Crystal; Functional; Shortest adsorbate-surface Ru-Ru bond length [Å]; Nearest-neighbour C_ads–Ru_surf distance [Å]; Nearest-neighbour O_ads–Ru_surf distance [Å]; Length of the longest Ru-C bond within the adsorbed species [Å]; Longest C-C bond length in the adsorbate [Å]; d(Ru–O) in the adsorbate [Å]
Ru(10-11) with adsorbed RuO(CH2CHCHCH2); rev-vdW-DF2; 2.37; 2.14; 2.04; 2.43; 1.45; 1.99